Calculated properties

When BiTi2O5 (P4/mmm) is calculated with r2SCAN+U+rVV10, the volume is 14.3 Å^3/atom.